| crystal | space group | case | theory | remark | ionization potential [eV] |
|---|---|---|---|---|---|
| MgZnSe2 | R3m | (11-20) surface, 6.1 Å film | PBE0@PBE | - | 6.9 |
| monoclinic zirconia(010) slab | - | 7.9 Å film | HSE06@PBE | - | 4.9 |
| Al5GaSe6 | - | 2D form | optB86b-vdW | doubtful | 5.8 |
| ScSb3Se2Te4 | - | 2D form | GGA-PBE | doubtful | 4.8 |